Simulation summary

Compound & Space group & Method & Remark & Result \\
\hline
monoclinic LaNbO$_{4}$(010)/TiO$_{2}$(101) (I4$_{1}$/amd) heterojunction & - & r²SCAN+rVV10 with HSE06 band edges & - & valence band offset of LaNbO$_{4}$ with respect to TiO$_{2}$ -0.297 eV; conduction band offset of LaNbO$_{4}$ with respect to TiO$_{2}$ 1.37 eV \\
P21/c LaTaO4(001) on P63mc AlN(11-20) & - & r²SCAN+rVV10 with HSE06 band edges & - & valence band offset of LaTaO$_{4}$ with respect to AlN -0.832 eV; conduction band offset of LaTaO$_{4}$ with respect to AlN -1.48 eV \\
PdPt$_{2}$Si & Cmcm & r²SCAN+rVV10 & - & adhesion energy per unit area on Cu(111) calculated with r2SCAN+rVV10 3.17 J/m²; Cu(111) interface energy σ$_{int}$ from r2SCAN+rVV10 0.52 J/m²; wetting ratio W$_{ad}$/2γ with Cu(111) (r²SCAN+rVV10) 0.851 \\
Eu on top of CdZnTe$_{2}$(110) & - & r²SCAN with HSE06 band edges & this method failed a lab check: a barrier's change between two contacts on one III–V crystal; this method failed a lab check: a barrier's change between two nitrides or other such compounds on Si or Ge & E$_{c}$ − E$_{F}$ at the interface 0.0500 eV; E$_{F}$ − E$_{v}$ at the interface 1.43 eV \\
Pt(001) deposited on ZrO$_{2}$(110) (polar orthorhombic hafnia structure) & - & r²SCAN+rVV10 & - & metal–substrate distance 2.08 angstrom \\
tetragonal NbAs(103) deposited on tetragonal TeO$_{2}$(110), lattice match 3 & - & r²SCAN+rVV10 & - & shortest interfacial contact distance 1.77 angstrom; interface dipole potential 1.02 eV \\
fcc Pt(111) deposited on orthorhombic Ca$_{2}$Ga$_{2}$O$_{5}$(010) & - & r²SCAN+rVV10 & - & shortest interfacial contact distance 1.96 angstrom; interface dipole potential 0.769 eV \\
trigonal ZrTe$_{2}$(0001)/cubic GaP(111)B & - & r²SCAN+rVV10 with HSE06 band edges & this method failed a lab check: a barrier's change between two metals on one substrate & E$_{c}$ − E$_{F}$ at the interface 1.89 eV; E$_{F}$ − E$_{v}$ at the interface 0.318 eV \\
Ge/Ge$_{1-x}$Sn$_{x}$ (x = 0.03125) heterostructure, coherently strained to (001)-oriented Ge$_{0.96875}$Sn$_{0.03125}$ & - & HSE06 + SOC & - & conduction band offset of Ge$_{0.96875}$Sn$_{0.03125}$ with respect to Ge -0.0459 eV; valence band offset of Ge with respect to Ge$_{0.96875}$Sn$_{0.03125}$ -0.0173 eV; calculated band gap E$_{g}$ of Ge 0.665 eV; calculated band gap E$_{g}$ of Ge$_{0.96875}$Sn$_{0.03125}$ 0.601 eV \\
Ga$_{2}$Ti$_{6}$O & Fm-3m & r²SCAN & - & mass density 5.55 g/cm^3; energy relative to competing phases 27 meV atom⁻¹; E$_{coh}$ 5.02 eV atom⁻¹ \\
Fm-3m Cu(110) on Cmcm NaAlF4(010) & - & r²SCAN+rVV10 & this method failed a lab check: work of separation & work of separation 0.567 J/m² \\
Au(110) (Fm-3m)/Cs2PtCl6(110) (Fm-3m) interface & - & r²SCAN+rVV10 & - & shortest interfacial contact distance 2.49 angstrom; interface dipole potential -0.200 eV \\
orthorhombic AgCuS(010)/cubic Si(110) heterojunction & - & r²SCAN+rVV10 with HSE06 band edges & - & valence band offset of AgCuS with respect to Si -0.287 eV; conduction band offset of AgCuS with respect to Si -0.274 eV \\
cubic RbCl(110)/tetragonal CuGaS$_{2}$(101) heterojunction, lattice match 2 & - & r²SCAN+rVV10 with HSE06 band edges & - & valence band offset of RbCl with respect to CuGaS$_{2}$ -3.00 eV; conduction band offset of RbCl with respect to CuGaS$_{2}$ 1.10 eV \\
tetragonal ZnF$_{2}$(100) deposited on tetragonal BaTiO$_{3}$(110) & - & r²SCAN+rVV10 & - & work of separation 1.78 J/m²; shortest interfacial contact distance 1.93 angstrom; interface dipole potential 1.07 eV \\
hexagonal ZnO(11-20)/monoclinic ScAl$_{3}$N$_{4}$(010) [wurtzite (11-20)] heterojunction & - & r²SCAN+rVV10 with HSE06 band edges & - & valence band offset of ZnO with respect to ScAl$_{3}$N$_{4}$ -0.338 eV; conduction band offset of ZnO with respect to ScAl$_{3}$N$_{4}$ -2.86 eV \\
P-6c2 BaTiSi3O9(0001) on P63/mmc InGaO3(0001) & - & r²SCAN+rVV10 with HSE06 band edges & - & valence band offset of BaTiSi$_{3}$O$_{9}$ with respect to InGaO$_{3}$ 0.513 eV; conduction band offset of BaTiSi$_{3}$O$_{9}$ with respect to InGaO$_{3}$ 2.28 eV \\
Ibam SiS2(010) on Cm InGa3N4(010) [wurtzite (11-20)] & - & r²SCAN+rVV10 with HSE06 band edges & - & valence band offset of SiS$_{2}$ with respect to InGa$_{3}$N$_{4}$ -1.58 eV; conduction band offset of SiS$_{2}$ with respect to InGa$_{3}$N$_{4}$ 0.113 eV \\
Al$_{x}$Ga$_{1-x}$N (x = 0.1875)/In$_{0.125}$Al$_{0.8125}$Ga$_{0.0625}$N heterostructure, coherently strained to (0001)-oriented Al$_{0.1875}$Ga$_{0.8125}$N & - & HSE06 + SOC & - & conduction band offset of In$_{0.125}$Al$_{0.8125}$Ga$_{0.0625}$N with respect to Al$_{0.1875}$Ga$_{0.8125}$N 0.345 eV; calculated band gap E$_{g}$ of Al$_{0.1875}$Ga$_{0.8125}$N 3.60 eV; calculated band gap E$_{g}$ of In$_{0.125}$Al$_{0.8125}$Ga$_{0.0625}$N 4.26 eV \\
bilayer CdI$_{2}$ (space group 166) & - & r²SCAN+rVV10 & - & work of separation 0.194 J/m²; interlayer shear force constant per unit area 8.60 GPa/nm; interlayer gap d$_{gap}$ (nucleus to nucleus) 3.47 angstrom \\
F-43m SiC(110) on Fm-3m SnTe(110), fit 4 & - & r²SCAN+rVV10 with HSE06 band edges & - & valence band offset of SiC with respect to SnTe -2.01 eV; conduction band offset of SiC with respect to SnTe -0.0397 eV \\
CdBr2 on HfSe3 & - & r²SCAN+rVV10 with HSE06 band edges & this method failed a lab check: barrier for holes & valence band offset of HfSe$_{3}$ with respect to CdBr$_{2}$ 2.23 eV \\
cubic SrTiO$_{3}$(110)/orthorhombic LaScO$_{3}$(100) heterojunction & - & r²SCAN+rVV10 with HSE06 band edges & - & valence band offset of SrTiO$_{3}$ with respect to LaScO$_{3}$ 0.240 eV; conduction band offset of SrTiO$_{3}$ with respect to LaScO$_{3}$ -2.26 eV \\
orthorhombic AgCuS(110) deposited on tetragonal CuInSe$_{2}$(110), lattice match 2 & - & r²SCAN+rVV10 & - & work of separation 0.435 J/m²; shortest interfacial contact distance 2.45 angstrom; interface dipole potential 0.388 eV \\